DFT (PBEsol) run on HfN2Zn (#156), silicon-on-nitrogen substitution (6-fold site), 1 in 18 finished: M_tot per cell = 1 Bohr magnetons, largest local magnetic moment (spin contribution) = 0.239 Bohr magnetons
SOGGA run on CaV2O5 (Pmmn), Nb substituting for V, 12.5% Nb (remark: not the ground state; doubtful: the moment doesn't fit the electron count, so bands are partly filled on this k-mesh) finished: M_tot per cell = 7.752 Bohr magnetons, largest local magnetic moment (spin contribution) = 1.096 Bohr magnetons